Task: estimate the transition-state theory on ωB97M-V//r2SCAN+rVV10 result for the etch step (*Ge)(*GeH)(*Si)SiH + HF(g) + HF(g) → (*Ge)(*GeH)(*Si)SiF + HF(g) + H2(g) (HF replacing H, with a second HF as the proton's relay) on Si$_{0.5}$Ge$_{0.5}$(100)-(2×1) surface, each dimer atom capped by one H (1.22 nm² cell, Si site starting with bonds of 1.49 Å to H, 2.36 Å to another Si, and 2.40 and 2.45 Å to Ge) (remark: r2SCAN+rVV10 missed its lab check on barriers; one random arrangement of the alloy).
Answer: log10 of the kinetic constant in s⁻¹ for the adsorbed molecule passing over the barrier at 25 °C -10.4, log10 of the kinetic constant in s⁻¹ for the adsorbed molecule passing over the barrier at 250 °C -1.1 and log10 of the kinetic constant in s⁻¹ for the adsorbed molecule passing over the barrier at 600 °C 3.8

Task: estimate the transition-state theory on ωB97M-V//PBE0-D3(BJ) result for the gas-phase reaction Sc(NMe2)3 + NH3 → Sc(NH2)(NMe2)2 + HNMe2 (remark: not checked against measurements; the saddle lies below the separated products; the reactants first form a complex; the barrier from the reactants' complex may be much higher).
Answer: log10 of the reaction frequency per molecule (s⁻¹) in 100 Pa of co-reactant at 400 °C 6.7

Task: estimate the r²SCAN result for a nearest-neighbor Si$_{Hf}$–N$_{i}$ pair in m-HfO$_2$ (charge +3, C1 symmetry, atom: the defect's N, with 3 O, 1 Si and 1 Hf as neighbours).
Answer: highest single-atom vibrational wavenumber with all other atoms frozen 1013 cm^-1, single-atom vibrational frequency along the axis of intermediate stiffness with all other atoms frozen 767 cm^-1 and Einstein wavenumber along the softest principal axis (all other atoms fixed) 700 cm^-1

Task: estimate the ωB97M-V//ωB97X-D3(BJ) result for the reactant complex of the gas-phase protolysis Al(N(CH3)2)3 + HCOOH → Al(N(CH3)2)2(HCOO) + HN(CH3)2 (singlet) (remark: not checked against measurements).
Answer: enthalpy relative to the separated reactants at 298 K -32.5 kJ mol⁻¹

Task: estimate the optB88-vdW//r2SCAN+rVV10 result for bis(ethylcyclopentadienyl)ruthenium adsorbed on a full inhibitor layer of bis(dimethylamino)dimethylsilane (bound by SiMe2(NMe2)2 → SiC6H17N2* + ½ H2; 2.0 per nm²) on bare Mo(110) slab (in-plane cell area 1.54 nm²) (remark: not checked against measurements).
Answer: energy of molecular adsorption, with negative values meaning bound -1.00 eV

Q: What does HSE06 on r2SCAN geometries give for a Zn atom (bonded to 4 O at 1.93 to 2.06 Å) in amorphous In-Ga-Zn oxide (In:Ga:Zn = 5:1:3) (defect-free, quenched sample 3) (remark: such values missed their lab check; a learned potential made the glass)?
A: The ⁶⁷Zn quadrupolar coupling constant C_Q is 10.5 MHz.

Q: What does HSE give for an O vacancy near the interface of HfO2/SiO2 on Si(001) (2.2 Å into the amorphous SiO2 from interface 4, the lower (001) face of Si against SiO2, at a site bonded to 2 Si) (remark: one site in one model; this method missed its lab check)?
A: The isotropic 29Si hyperfine splitting constant of the atom bearing the most spin density, in the +1 charge state is -1200.8 MHz.

Task: estimate the LAK on r2SCAN geometries result for an O atom (bonded to 2 In and 1 Ga at 1.83 to 2.18 Å) in amorphous In-Ga oxide (In:Ga = 2:1) (defect-free, quenched sample 1) (remark: such values missed their lab check; a learned potential made the glass).
Answer: ¹⁷O C_Q 5.42 MHz

Task: estimate the CCSD(T)//ωB97X-D3(BJ) result for GeF$_2$⁻ formation through loss of neutral NH$_2$ in DEA to gaseous GeF$_2$(NH$_2$) (remark: not checked against measurements).
Answer: reaction threshold energy from thermochemistry at 0 K 0.64 eV

Task: estimate the transition-state theory on HSE06-D3(BJ)//r2SCAN+rVV10 result for the reaction [C2H3O2]* + WF6 → F* + [C2H3O2]WF5 at a full inhibitor layer of acetic acid (bound by AcOH + OH* → C2H3O2* + H2O; 3.4 per nm²) on amorphous SiO$_2$ with 4.1 OH/nm² (1.45 nm² surface unit cell, gas-phase pressure of 10 Pa) (remark: not checked against measurements; an unconfirmed saddle; one patch of a glass that a learned potential made; the slab has a lower form; with estimated vibrations).
Answer: base-10 logarithm of the per-site net rate in s⁻¹ at 250 °C, assuming no competing reactions -12.3, base-10 logarithm of the per-site net rate in s⁻¹ at 400 °C, assuming no competing reactions -9.8 and base-10 logarithm of the per-site net rate in s⁻¹ at 550 °C, assuming no competing reactions -8.2

Q: What does DLPNO-CCSD(T)/CBS//B3LYP-D4 plus ωB97M-V/SMD solvation with no outer waters give for the substitution step from [SiO(OH)$_3$]⁻ to [Si(C$_4$H$_4$O$_6$)(OH)$_3$]⁻ in water (C$_4$H$_6$O$_6$ consumed, H$_2$O released) (ligand, in any protonation state: L-tartrate) (remark: not checked against measurements, and ωB97M-V/SMD's mean absolute error on binding constants is 8.1 log units)?
A: The log K value for the reaction at 25 °C is 10.8.

Task: estimate the DLPNO-CCSD(T)/CBS//B3LYP-D4 plus ωB97M-V/SMD solvation with no outer waters result for the aqueous equilibrium [TaO(OH)3(H2O)2] + C2H4O3 ⇌ [Ta(C2H2O3)(OH)3(H2O)] + 2 H2O (ligand, in any protonation state: glycolate) (remark: not checked against measurements, and ωB97M-V/SMD's mean absolute error on binding constants is 8.1 log units).
Answer: log K value for the reaction at 25 °C 7.1